Calculated properties

Compound	Symmetry	Theory	Remark	E_mix (ref. Pd8Sn3 and Cu8Sn3, both C2/m) [meV per atom]
Cu5 Pd3 Sn3	Cm	DFT-HSE06	doubtful: the cell and its end members may not have kept one structure	-79.31